Q: What does PET-MAD, Reuss's bound at 300 K, on a structure that the potential relaxed and DFT didn't give for LaAuSb2 (P4/nmm)?
A: The B_0 is 60 GPa.